compound & system & functional & remark & result \\
\hline
CH3C(CH3)C(CH3)CH3* → CH3C(CH2)C(CH3)CH3* + H* on Ru(0001) & - & harmonic transition-state theory on r2SCAN+rVV10//rev-vdW-DF2 & the same calculation in rev-vdW-DF2 missed its lab check on barriers & base-10 logarithm of the forward reaction rate constant in s⁻¹ at 200 °C 11.0; base-10 logarithm of the forward reaction rate constant in s⁻¹ at 300 °C 11.2; base-10 logarithm of the forward reaction rate constant in s⁻¹ at 400 °C 11.3; lg(k_rev/s⁻¹) at 300 °C, site-normalised, unit coverages 4.9; reactive sticking coefficient at 300 °C (log10) 0.0 \\
surface reaction NH3(ad) → NH2(ad) + H(ad) on ethylbenzene-modified Mo(110) (1.7 molecules nm⁻²) & 1.75 nm² cell, PhEt: ethylbenzene & harmonic transition-state theory on RPBE//rev-vdW-DF2 & the search may have missed a lower arrangement of the layer & base-10 logarithm of the forward reaction rate constant in s⁻¹ at 200 °C 5.8; base-10 logarithm of the forward reaction rate constant in s⁻¹ at 300 °C 6.9; base-10 logarithm of the forward reaction rate constant in s⁻¹ at 400 °C 7.7; lg(k_rev/s⁻¹) at 300 °C, site-normalised, unit coverages 0.4 \\